| Crystal | Space group | Method | Abbe number ν$_d$ calculated with HSE06 bands | HSE06 high-frequency dielectric constant in the independent-particle approximation | Absorption coefficient α at λ = 193 nm from the HSE06 band structure [per μm] |
|---|---|---|---|---|---|
| Sr$_3$Fe$_2$TeO$_9$ | P$\bar{3}$m1 | HSE06 with independent particles | 23.9 | 4.00 | 49.68 |